## silicon-I, (V_Si–Sn_Si) defect complex, charge 0, spin 1, about D3d symmetry, nucleus: Si with 4 Si at 2.35 to 2.36 Å, 3.89 Å from the atom with the most spin, mean of 12 alike
PBEsol on HSE06 geometries results
remark: the ground state is unsure
net spin on the atom (in its Voronoi cell): 0.019 electrons

## one scandium atom on free-standing monolayer 1H-MoSe₂ with a vacancy of one molybdenum and all its six selenium neighbours
RPBE on r²SCAN+rVV10 geometries results
remark: the same calculation in r2SCAN+rVV10 missed its lab check; may not be converged; includes a lasting relaxation of the sheet; the empty opening is metastable
energy relative to the free atom (at the transition state for passing through): -6.30 eV
energy relative to an adatom on the pristine sheet (at the transition state for passing through): -5.00 eV

## single Br-for-Co substitution 2.1 Å under the mixed Al–Co termination of CoAl(110), off-site relaxation of Br
rev-vdW-DF2 results
remark: this method missed its lab check on pure metals; metastable, as a structure with a displaced host atom lies over 1 eV lower
substitution energy (Br taken from gaseous HBr minus ½ H2, Co returned to ferromagnetic solid Co): 3.94 eV
segregation energy (from the like site 4.1 Å deep, negative if this site is favored): -1.51 eV

## gas-phase ion-pair formation e⁻ + TiCl3(NHtBu) → TiCl3⁻ + NHtBu⁺ (rearranged) + e⁻
ωB97M-V//ωB97X-D3(BJ) results
remark: not checked against measurements
thermochemical threshold energy at 0 K: 5.89 eV